| Compound | Space group | System | Method | Remark | Result | experiment |
|---|---|---|---|---|---|---|
| Y2Co2Ge2C | C2/m | - | r²SCAN | - | bulk modulus K 117 GPa | - |
| Ta-Mo-Os compound Ta6Mo5Os | Immm | - | r2SCAN+rVV10 | - | calculated electronic band gap 0.00 eV | - |
| Sc4Pt3Zn | R-3m | - | r²SCAN | 54% if the elements aren't told apart | percentage of total facet area from the dominant form in the equilibrium morphology 30 % | - |
| Bi2TeO6 | Cmce | (131) surface | r2SCAN+D3 | the crystal distorts in a learned potential | IE (semilocal DFT) 6.95 eV; EA (semi-local DFT) 4.87 eV | - |
| calcium zinc palladium oxide Ca7Zn24PdO32 | P1 | - | B3LYP | - | enthalpy of formation -1.88 eV per atom | - |
| chalcopyrite silver thiogallate | - | - | r²SCAN | - | interband spacing to the next-higher band at the electron band edge 1.56 eV; minimum splitting between the top two valence bands near the VBM 0.22 eV; lowest hole effective mass in any crystal direction 0.71 mₑ; maximum eigenvalue of the hole effective-mass tensor 1.30 mₑ; absolute VBM offset between spin channels 0.00 eV; VB1–VB2 splitting at the VBM 0.28 eV | - |
| Zn2SiS4 | I-4 | - | HSE06 | - | calculated direct gap E_g^dir 4.01 eV | - |
| La4ON2 | R-3m | - | r2SCAN+rVV10 | - | V/N 21.2 Å^3/atom | - |
| Ag2CdSiTeS3 | Cm | substitutional Sn impurity at the Te site (Sn_Te) | r2SCAN, against HSE06's band edges | - | donor ionisation energy (E_C − E_D) 1.14 eV; acceptor CTL w.r.t. VBM 1.27 eV; depth of the deepest CTL from the closest band edge 0.36 eV; defect-related photoluminescence (PL) peak energy 0.83 eV; classical capture barrier 0.54 eV | - |
| In3AsSe6 | Pm | - | HSE06 | - | calculated electronic band gap 1.13 eV | - |
| Rb2Mn3S4 | Ibam | - | r2SCAN+rVV10 | - | crystallographic density D_x 3.56 g cm⁻³; ΔE vs. competing phases -80 meV atom⁻¹; crystal binding energy relative to isolated atoms 4.02 eV per atom | density 3.37 g/cm³ (orthorhombic, Cs2Mn3S4 type, single crystal, pycnometry) |
| Ag2In2Se3S | C2 | Mg on In's site | the study of a defect (r2SCAN+rVV10, against HSE06's band edges) | - | defect formation energy (DFE) with E_F at the center of the band gap, under defect-favoring growth conditions 0.77 eV | - |
| bismuth copper manganese oxide Bi7Cu16MnO32 | C2 | - | r2SCAN+U | - | enthalpy of formation -0.96 eV per atom | - |
| Fe-Co compound FeCo5 | Cmmm | - | r2SCAN+rVV10 | - | bulk modulus K 212 GPa | - |
| Cs8Cu16AuV7Se32 | P1 | - | HSE06 | - | calculated electronic band gap 0.47 eV | - |
| Sr-Fe compound SrFe31 | Fm-3m | - | r²SCAN | - | maximum local magnetic moment 2.84 Bohr magnetons; magnetization 2.45 T; absolute spin polarisation at the Fermi level 70 %; FM stabilisation energy against the most favourable competing order 133 meV per magnetic atom | - |